Computed values

According to HSE06, Mo on C's site in C (space group Fd-3m) (charge 0, spin 1, about Td symmetry, nucleus: C with 4 C at 1.52 to 1.55 Å, 3.93 Å from the atom with the most spin, mean of 12 alike) has a principal ¹³C hyperfine value (smallest in size) of 0.84 MHz, a principal ¹³C hyperfine value (middle in size) of 0.89 MHz, a principal ¹³C hyperfine value (largest in size) of 2.13 MHz and a core-polarization part of the isotropic ¹³C hyperfine coupling of -0.12 MHz. According to HSE06, the oxygen-titanium pair (O_i–Ti_Si) in 4H-SiC (4H polytype, charge -1, spin 1/2, on the quasi-cubic site of Si, about Cs symmetry, nucleus: C with 4 Si at 1.86 to 1.92 Å, 4.7 Å from the atom with the most spin) (remark: this charge is never the stable one; sensitive to the k-mesh) has a principal ¹³C hyperfine value (smallest in size) of 23.5 MHz, a principal ¹³C hyperfine value (middle in size) of 23.5 MHz, a principal ¹³C hyperfine value (largest in size) of 26.4 MHz and a core-polarization part of the isotropic ¹³C hyperfine coupling of -0.32 MHz.